{"formula": "triclinic Sc2Si4O11", "sg": "No. 2", "xc": "r2SCAN+rVV10", "remark": "doubtful", "hole mass (harmonic mean over directions) [m_e]": 5.636}
{"formula": "monoclinic ZnCdAl2Ga2O8", "sg": "No. 12", "xc": "HISS", "remark": "doubtful", "hole mass (harmonic mean over directions) [m_e]": 1.404}
{"formula": "orthorhombic LaAuOS", "sg": "No. 67", "xc": "GGA-PBEsol", "hole mass (harmonic mean over directions) [m_e]": 0.268, "shear modulus (Hill average) [GPa]": 33.96, "Young's modulus (Hill average) [GPa]": 89.96, "Poisson's ratio (Hill average)": 0.324, "longitudinal speed of sound in a polycrystal [km/s]": 3.927}
{"formula": "tetragonal Tl2PtBr5Cl", "sg": "No. 107", "xc": "WC", "remark": "doubtful", "hole mass (harmonic mean over directions) [m_e]": 0.972}
{"formula": "hexagonal ordered Li3Sb0.5As0.5", "sg": "No. 187", "case": "1 + 1 superlattice", "xc": "GGA-PBEsol", "hole mass (harmonic mean over directions) [m_e]": 0.408, "shear modulus (Hill average) [GPa]": 26.93, "Young's modulus (Hill average) [GPa]": 63.34, "highest zone-centre vibration of the computed cell [cm⁻¹]": 461.5, "Poisson's ratio (Hill average)": 0.176, "longitudinal speed of sound in a polycrystal [km/s]": 4.926}
{"formula": "rhombohedral LaRhH6", "sg": "No. 166", "xc": "GGA-PBEsol", "hole mass (harmonic mean over directions) [m_e]": 0.388, "shear modulus (Hill average) [GPa]": 48.01, "Young's modulus (Hill average) [GPa]": 117.8, "elastic constant C11 [GPa]": 153.5, "elastic constant C12 [GPa]": 40.31}
{"formula": "trigonal ZrGe2O6", "sg": "No. 162", "xc": "OFR2", "hole mass (harmonic mean over directions) [m_e]": 1.921}
{"formula": "monoclinic SrPbHgO2ICl", "sg": "No. 8", "xc": "MGGAC", "remark": "doubtful", "hole mass (harmonic mean over directions) [m_e]": 1.022}
{"formula": "monoclinic ZnCdGa4O8", "sg": "No. 12", "xc": "HISS", "remark": "doubtful", "hole mass (harmonic mean over directions) [m_e]": 1.483}
{"formula": "rhombohedral Zn2TiGeO6", "sg": "No. 146", "xc": "DFT-LDA", "hole mass (harmonic mean over directions) [m_e]": 2.612}
{"formula": "tetragonal K2MgCdAs2", "sg": "No. 115", "xc": "WC", "remark": "doubtful", "hole mass (harmonic mean over directions) [m_e]": 0.496}
{"formula": "Cs3AgMoWO8", "sg": "P3m1", "xc": "GGA-PBEsol", "remark": "doubtful", "hole mass (harmonic mean over directions) [m_e]": 5.319}